When PbSnSeTe (P2/m) is calculated with PET-MAD-S 1.6 (machine-learned potential), the atomic volume is 31.4 Å³ per atom.
When Zr2ZnAl (Pmmm) is calculated with GAM, the atomic volume is 19.0 Å³ per atom.